Simulation summary

At the r2SCAN+rVV10 level, the reaction NH3(g) → NH2* + H* (dissociative adsorption) at the two atoms of the upper terrace's last dimer (bare Si and bare Si) on clean Si(001)-(2×1) terraces separated by rebonded SB steps (4.73 nm² slab cell) (remark: the steps were kept buckled, though a level form with spins is lower in some methods) shows a TS distance between the N and Si atoms that become bonded of 1.85 Å, a TS distance between the H and Si atoms that become bonded of 1.81 Å, a TS bond length of the N–H bond that is cleaved of 1.42 Å and a lower limit of the transition-state imaginary frequency of 1412 cm-1.